Computed values

* (11-20)-oriented SrAgBi surface (P6_3mc, No. 186), 4.9 Å thick film: HISS theoretical energy gap 0.7 eV
* Y5Ir2Ga (Fmmm, No. 69): r2SCAN DOS near EF (about ±0.4 eV) 0.882 states/eV per atom